Simulation summary

| Formula | System | Method | Remark | Transition-state energy relative to the adsorbed reactant [eV] | ETS − E(separately adsorbed products) [eV] |
|---|---|---|---|---|---|
| the reaction Ru(chd)* → Ru* + chd* on Ru(0001) precovered with 1.9 C6H6 per nm² | 1.59 nm² cell, chd: 1,3-cyclohexadiene | optB88-vdW//rev-vdW-DF2 | the same calculation in rev-vdW-DF2 missed its lab check on clean surfaces' barriers; the saddle is mainly another motion than the bond's breaking | 2.42 | 1.84 |